DFT results

Calculations on Sb_{Sn} in HfS8Sn3 [R-3m] (sublattice concentration 1/6) with DFT-r2SCAN yield a unit-cell parameter a of 7.401 Å, a cell length c of 18.04 Å, an average nearest-neighbor distance at the 6-coordinate dopant site of 2.620 Å and a ΔV/V (per-atom volumes) of 0.498 %. Calculations on a (010)-oriented Ge4NbTi surface [Amm2] (5.6 Å thick) with DFT-PBE yield a nearest-neighbor distance averaged over all atoms of 2.623 Å, a film thickness measured between the outermost atomic centers of 3.884 Å and a minimum interatomic distance of 2.551 Å.